We ran B2GP-PLYP-D3(BJ)//ωB97X-D3(BJ) on the reaction CoH2Cl(g) + e⁻ → CoHCl⁺(g, rearranged) + H⁻(g) + e⁻ (remark: not checked against measurements; a ground state's spin is unsure; a species has a lower, rearranged form) and found that its thermochemical threshold E_th(0 K) is 8.67 eV.
When Cl_Sc in Al3Sc (scandium trialuminide) (Pm-3m) is calculated with RPBE (remark: not checked against measurements), the defect formation energy relative to the lowest-energy Cl site at the Al-rich limit where a native defect becomes spontaneous is 0.00 eV, the defect formation energy relative to the lowest-energy Cl site at the Sc-rich limit where a native defect becomes spontaneous is 2.17 eV and the E_f − E_f,min for Cl sites at mid-range chemical potentials is 0.69 eV.
When the jump of one host Al atom into a neighboring Al vacancy in CuAl2 (I4/mcm) (3.07 Å jump with fractional vector -0.32, 0, -0.5) is calculated with r2SCAN + a wind-force scattering model (remark: this method missed its lab check), the wind effective valence times resistivity, K, with the current parallel to the atomic jump (negative sign for a wind force along the electron flow) is -99 μΩ·cm, the product of resistivity and wind effective charge number, K, current along the c axis (negative if the atom is pushed with the electrons) is -91 μΩ·cm and the wind-force coefficient K, product of the wind effective valence and the resistivity, with current normal to the c axis (negative = pushed with the electron flow) is -111 μΩ·cm.
We ran r2SCAN+rVV10 on a bilayer of PtSSe (S-Pt-Se from the bottom) on H-MoTe2 with its upper layer shifted 5/6 of the cell's long diagonal from AbA AbC stacking (sites lettered from the bottom, anions in capitals, strained to a common lattice, AbA BcA is at 1/3) (remark: not checked against measurements) and found that its ΔE relative to AbA BcA stacking is 76.78 meV per unit cell, its d_int (distance between the layers' facing atomic planes) is 3.651 Å and its electrostatic potential jump from the vacuum below to the vacuum above is 515.0 mV.
When an ordered monolayer of the alkyne C10H18 (R-C≡CH → RCC* + ½ H2, R = octyl) on clean cobalt (0001) surface (4.76 molecules/nm², 1 per cell) is calculated with optB88-vdW on rev-vdW-DF2 geometries (remark: not checked against measurements; uncertain by about 0.2 μB), the spin moment change Δm_s of the FM slab on coating is -1.6 μB per molecule.
We ran HSE06 on r2SCAN geometries on a Ga atom (bonded to 4 O at 1.82 to 1.87 Å) in In-Ga-O in the amorphous phase (In:Ga at. ratio 1:1) (defect-free, melt-quenched sample 1) (remark: such values missed their lab check; a learned potential made the glass) and found that its ⁷¹Ga C_Q is 18.7 MHz.
When the gas-phase reaction WO2HBr → WO2 + HBr is calculated with ωB97M-V//PBE0-D3(BJ) (remark: not checked against measurements; spin-contaminated), the 298 K reaction enthalpy is 369.4 kJ/mol, the G(products) − G(reactants) at 298 K and 1 bar is 328 kJ/mol, the G(products) − G(reactants) at 500 K and 1 bar is 300 kJ/mol and the G(products) − G(reactants) at 700 K and 1 bar is 272 kJ/mol.
We ran PBEsol ΔSCF on r2SCAN+rVV10 geometries on an O atom (bonded to C, and to Ru of the surface; one of 3 alike) of intact adsorbed tricarbonyl(1,3-cyclohexadiene)ruthenium on bare Ru(0001) (coverage 0.99 per nm²) (remark: not checked against measurements; at best metastable, as a reacted form is lower) and found that its core-level O 1s binding-energy shift (relative to O bonded to C in gaseous Ru(chd)(CO)3, after adding the adsorbate-free surface's work function) is -2.98 eV.
We ran HSE06 on F interstitial in 1:4:1 (In:Ga:Zn) amorphous In-Ga-Zn oxide (site of a twofold-coordinated fluoride anion at charge -1, F–Ga and F–In distances of 2.02 and 2.11 Å respectively, Fermi energy at the conduction band edge, with respect to ½F2) (remark: a learned potential made the glass; not checked against measurements; one site in one model) and found that its E_form, charge state -1 is -3.49 eV.
We ran r2SCAN on an O vacancy occupied by a single H atom in amorphous In-Al-Zn-O (In:Al:Zn = 3:1:2) (q = 0, H–Zn = 1.75 Å, H–In = 1.92 Å, nearest O at 2.71 Å from H) (remark: a learned potential made the glass) and found that its Bader charge on H is -0.48 e.
We ran r2SCAN-D4/SMD//B3LYP-D4 with 12 explicit outer waters on the reaction [SiF3(OH)3]²⁻ + HF ⇌ [SiF4(OH)2]²⁻ + H2O in aqueous solution (remark: not checked against measurements, and ωB97M-V/SMD's mean absolute error on binding constants is 1.8 log units) and found that its log K_eq at 25 °C is 5.0.
When an O atom (bonded to 1 In, 1 Ga and 1 Zn; 3.01 Å from the defect) at an O vacancy holding one H (charge -1; as H on metal; the missing O was bonded to 2 Ga and 1 Zn; nearest metals In at 1.8 Å, Zn at 2.1 Å, Ga at 2.7 Å, In at 3.0 Å and Ga at 3.1 Å) in amorphous 1:1:2 indium-gallium-zinc oxide is calculated with LAK on r2SCAN geometries (remark: such values missed their lab check; a learned potential made the glass; it may ionize in a larger cell; metals trap two of the electrons, and in HSE06 such forms are almost never as stable as charge +1), the nuclear quadrupole coupling constant C_Q of ¹⁷O is 3.88 MHz.